Simulation summary

VAu8 (space group I4/mmm, No. 139), (001) facet, t_film = 4.0 Å
functional: r2SCAN
remark: not the ground state
specific surface energy: 1.18 J/m2

Rb2PdF3Br (space group Amm2, No. 38), (110) facet, t_film = 3.6 Å
functional: r2SCAN
remark: doubtful: the cells may differ in a second way, such as a distortion that only some of them made, so their differences needn't come from the stated change
specific surface energy: 0.18 J/m2

MgPbSnS3 (space group P3m1, No. 156), (11-20) facet, t_film = 4.0 Å
functional: PET-OMat-S (machine-learned potential)
specific surface energy: 0.13 J/m2

YTi2Co2 (space group I4/mmm, No. 139), (100) facet, t_film = 16.4 Å
functional: r²SCAN+rVV10
specific surface energy: 2.17 J/m2

Mg2NbPd3 (space group P4/mmm, No. 123), (101) facet, t_film = 11.3 Å
functional: PET-OMat-S (machine-learned potential)
specific surface energy: 1.50 J/m2

MgSc3In2 (space group P-3m1, No. 164), (10-10) facet, t_film = 4.3 Å
functional: r2SCAN
specific surface energy: 1.27 J/m2

Co4CuSe8 (space group F-43m, No. 216), (001) facet, t_film = 14.6 Å
functional: r2SCAN
specific surface energy: 0.43 J/m2

Ag8Cu (space group P-1, No. 2), (001) facet, t_film = 12.2 Å
functional: r2SCAN
specific surface energy: 1.07 J/m2